{"formula": "chlorinated m-HfO2(-111) with 9.2 Cl/nm²", "case": "reaction Hf(OCH3)3* + Cl* + CH3OH(g) → Hf(OCH3)4* + HCl(g) at a top Hf atom (originally bonded to 4 O and 3 Cl), surface unit cell of 1.31 nm²", "xc": "r2SCAN+rVV10", "remark": "not checked against measurements; a state may be metastable; includes the strain of a crowded layer; may include a rearrangement of the surface", "reaction energy of ligand uptake [eV]": 0.00}